When CuSi6P3 (Imm2) is calculated with r²SCAN, the V/N is 18.8 Å^3/atom.

When Cl$_{3}$N$_{3}$S$_{3}$ (R3m, rhombohedral) is calculated with r²SCAN+D4, the V$_{zz}$(Cl) is 30.48 10²¹ V/m², the EFG asymmetry parameter η at Cl is 0.09, the ³⁵Cl nuclear quadrupole resonance frequency is 30.15 MHz and the ³⁵Cl NQCC is 60.21 MHz.

We ran r²SCAN on ordered Mg$_{0.5}$Cd$_{0.5}$ (Pm$\bar{3}$m, cubic) and found that its formation energy from the elements is -0.09 eV atom⁻¹. Experimentally, CdMg (Pmma) has a formation enthalpy of -16.7 kJ/mol (298 K).

When Be$_{2}$Cu$_{3}$Li (P4/mmm, tetragonal) is calculated with linear response in PBEsol, the electron-phonon coupling constant is 0.28.